DFT (PBEsol) run on amorphous SiO2 with 4.1 OH per nm², band of the scissor of SiH2 bonded to I and O (one mode per cell) at the reacting site after the step O-H* + SiH2I2 → O-SiH2I* + HI, 1.5 nm² cell (remark: such values missed their lab check in r2SCAN+rVV10; one small patch, and a learned potential made the glass; the product may have lower forms) finished: band position (harmonic approximation) = 908 cm^-1
r2SCAN + T-matrix and Boltzmann transport run on BN (boron nitride) (space group F4̄3m, no. 216), zinc interstitial (Znᵢ), charge state +2, free-carrier scattering neglected (remark: this method missed its lab check on dopants that give free carriers; the defect's scattering is probably a little low) finished: defect concentration for a 10% reduction in lattice thermal conductivity at 300 K = 2.3e+18 per cm³, defect concentration for a 50% reduction in lattice thermal conductivity at 300 K = 3.4e+19 per cm³
rev-vdW-DF2 run on dissociation of adsorbed CH₃O into adsorbed CH₃ and O on the Al/Rh-terminated RhAl(110) surface (remark: not checked against measurements) finished: surface reaction energy ΔE, each adsorbate in its own cell = -0.29 eV
r2SCAN+rVV10 run on a-Al₂O₃ with a surface OH coverage of 7.2 per nm², reaction O-H* + MoO2Cl2 → O-MoO2Cl* + HCl at a full inhibitor layer of benzotriazole (bound by benzotriazole + OH* → C6H4N3* + H2O; 3.6 per nm²), 1.11 nm² periodic slab model (remark: one patch of a glass that a learned potential made; the slab has a lower form) finished: reacting H-Cl distance at the transition state = 1.45 Å, reacting Mo-O distance at the transition state = 2.06 Å, reacting O-H distance at the transition state = 1.35 Å, reacting Mo-Cl distance at the transition state = 3.35 Å